Calculated properties

At the r2SCAN meta-GGA level, Au8Si in I4/mmm shows a ρ × λ (worst axis) of 12.6 ×10⁻¹⁶ Ω m².
At the r2SCAN meta-GGA level, Ag3InMg2 in C2/c shows a ρ × λ (worst axis) of 18.1 ×10⁻¹⁶ Ω m².